crystal; space group; case; theory; strain normal to the (110) plane [%]
CuAs2O4; P42/mbc; +1.5% (110) biaxial strain; r2SCAN+D3(BJ); -0.641
MgZr2Pt9; P4/mmm; +1% (110) biaxial strain; r²SCAN; -0.798
Ir8Ge; I4/mmm; +2% (110) biaxial strain; r²SCAN; -2.385
Pb2CdS3; I4/mmm; +0.5% (110) biaxial strain; HSE06; -0.122
ordered Mg0.25Cd0.75Te; I-42m; -1.5% (110) biaxial strain; HSE06; 1.389
MgC2; P42/mnm; -0.75% biaxial strain in the (110) plane; HSE06; 0.213
HfZrZn2Ga4; I4/mmm; +1% biaxial strain in the (110) plane; r²SCAN; -0.582
Ag7Cu; P4/mmm; +2% (110) biaxial strain; r²SCAN; -2.778
D022 TaPd3; I4/mmm; +1% (110) biaxial strain; r²SCAN; -0.750
V2Pt3Zn; P4/mmm; +0.8% (110) biaxial strain; r²SCAN; -0.845
Mg4ZrAg5; P4/mmm; +1% biaxial strain in the (110) plane; r²SCAN; -0.733
WGe2; I4/mmm; +1.2% biaxial strain in the (110) plane; r²SCAN; -0.406